DFT results

When the reaction O-AlEt2* + H → O-AlEt* + C2H6 (ligand's removal by a hydrogen atom; following O-H* + AlEt3 → O-AlEt2* + C2H6; the grafted Al is bonded to one O and one OH of the surface) on (101) surface of α-cristobalite SiO2 with 4.9 Q³ silanols per nm² (in-plane supercell area of 1.63 nm²) is calculated with HSE06-D3(BJ)//r2SCAN+rVV10 (remark: not checked against measurements), the E_a (from the adsorbed state) is 0.85 eV, the energy of the activated complex with the isolated reactants taken as zero is 0.90 eV, the reverse barrier from the adsorbed products is 2.15 eV and the effective activation barrier E_eff (maximum height of any state above any preceding state, desorption included) is 0.90 eV.